First-principles data

formula, space group, system, functional, remark, result
VMoSe₃Te, "P3m1, no. 156", -, HSE06+D3(BJ), -, density of states within about 0.2 eV of the Fermi level 0.086 states/eV per atom; spin polarisation near the Fermi level 49.18 %; largest spin moment on one atom 1.240 μB
Li7Sb, P-6m2, on the lattice of Mg7Sb, r²SCAN+SOC, -, density of states within about 0.2 eV of the Fermi level 0.265 states/eV per atom
Zr₂Rh₃Si, "R-3m, no. 166", -, N12, -, density of states within about 0.2 eV of the Fermi level 0.654 states/eV per atom
HfGaAl, "Pmma, no. 51", -, HSE06, -, density of states within about 0.2 eV of the Fermi level 0.356 states/eV per atom
SrZrPd2, P4/mmm, -0.5% biaxial strain in the (001) plane, PBEsol+SOC, -, density of states within about 0.2 eV of the Fermi level 0.668 states/eV per atom; mean Fermi velocity 3.935 10⁵ m/s
CrSi2-type TaGe₂, -, under 5 GPa, PBEsol, -, density of states within about 0.2 eV of the Fermi level 0.367 states/eV per atom
Mo₅Ru₃, "P4/mmm, no. 123", -, HSE06, -, density of states within about 0.2 eV of the Fermi level 0.858 states/eV per atom
ScPd2AgGa2, P-3m1, -, LDA, -, density of states within about 0.2 eV of the Fermi level 0.442 states/eV per atom
LaTiNi₂, "Amm2, no. 38", using the LaScNi₂ cell parameters, HSE06, "doubtful: the average over energy may be far from the value at the Fermi level itself, and can even change the other way", density of states within about 0.2 eV of the Fermi level 0.651 states/eV per atom
MnAu₅, "Cmmm, no. 65", -, r²SCAN+rVV10, -, density of states within about 0.2 eV of the Fermi level 0.334 states/eV per atom; spin polarisation near the Fermi level -18.44 %; largest spin moment on one atom 4.425 μB
Ba₂CoSbO₆, "Fm-3m, no. 225", -, SCAN, "not the ground state; doubtful: the run may have ended in a false, metastable or unconverged electronic or spin state", density of states within about 0.2 eV of the Fermi level 0.561 states/eV per atom
ZrTi₂NbGe₂, "P4mm, no. 99", -, HISS, -, density of states within about 0.2 eV of the Fermi level 0.552 states/eV per atom
TiNbNi₂Zn₂, "P-3m1, no. 164", under 5 GPa, PBEsol, -, density of states within about 0.2 eV of the Fermi level 0.409 states/eV per atom
W₂Pt, "I4/mcm, no. 140", -, HSE06, -, density of states within about 0.2 eV of the Fermi level 0.409 states/eV per atom
Ba₂CdSbO₆, "Fm-3m, no. 225", -, vdW-DF2, -, density of states within about 0.2 eV of the Fermi level 1.052 states/eV per atom; shear modulus (Hill average) 42.49 GPa; Young's modulus (Hill average) 110.5 GPa; elastic constant C11 156.2 GPa; elastic constant C12 60.25 GPa; elastic constant C44 39.17 GPa
La₂Co₂PbSi, "P4mm, no. 99", using the La₂Co₂GeSi cell parameters, LDA, -, density of states within about 0.2 eV of the Fermi level 0.724 states/eV per atom; spin polarisation near the Fermi level 21.74 %; largest spin moment on one atom 0.339 μB
Au2AgZn, Fm-3m, at 16 GPa, SCAN+rVV10, -, density of states within about 0.2 eV of the Fermi level 0.241 states/eV per atom; mean Fermi velocity 14.80 10⁵ m/s
La₃AlO, "Pm-3m, no. 221", +1.12% [110]/[001] shear strain, PBEsol, -, density of states within about 0.2 eV of the Fermi level 0.627 states/eV per atom; energy relative to the unstrained cell 0.299 meV/atom; shear stress 0.373 GPa
alpha-YC₂, -, -, PBEsol, -, density of states within about 0.2 eV of the Fermi level 0.254 states/eV per atom; mean Fermi velocity 9.487 10⁵ m/s
Co₂PdPt₅, "I4/mmm, no. 139", +1.2% [001] uniaxial strain, LDA (VWN), -, density of states within about 0.2 eV of the Fermi level 1.493 states/eV per atom; spin polarisation near the Fermi level -47.15 %; largest spin moment on one atom 1.940 μB
Mg₃PdGa₂Al₃, "P-62m, no. 189", -, vdW-DF3-opt1, -, density of states within about 0.2 eV of the Fermi level 0.342 states/eV per atom
ScCu₄Au, "F-43m, no. 216", using the ScNi₄Au cell parameters, LDA, -, density of states within about 0.2 eV of the Fermi level 0.528 states/eV per atom
Sc₃S₂, "R-3m, no. 166", +6.75% [11-20]/[0001] shear strain, r²SCAN+rVV10, -, density of states within about 0.2 eV of the Fermi level 0.865 states/eV per atom
WV₂Si₆, "C222, no. 21", -, mBEEF, -, density of states within about 0.2 eV of the Fermi level 0.415 states/eV per atom